HSE06 gives the (100) surface of GaAl4P2As3 [Imm2] (4.0 Å film) an electron affinity of 3.45 eV.
PBEsol predicts that N2 S2 Sr5(010) [C2/m] (9.7 Å thick) has an electron affinity of 2.29 eV.
WC gives potassium sulfhydrate(100) [Cmcm] (7.0 Å thick) an electron affinity of 1.33 eV.
r2SCAN gives the (110) surface of InGa2Al2N5 [I4mm] (6.4 Å film) an electron affinity of 3.85 eV.
WC predicts that chalcopyrite AISe(110) (4.3 Å thick) has an electron affinity of 4.08 eV.
PBEsol gives a neutral Se vacancy (site 4 of 5) in a sheet of TiSn4S5Se5 (30-atom cell) (remark: doubtful: it relaxed to a cell whose proportions differ from the given one's by over 8%) an electron affinity of 5.53 eV.
LDA gives Ca1 Sn2 Te3(100) [Immm] (11.2 Å thick) an electron affinity of 4.06 eV.
HSEsol predicts that Ge1 O6 Sc1 Ta1(100) [P42nm] (4.6 Å thick) has an electron affinity of 3.70 eV.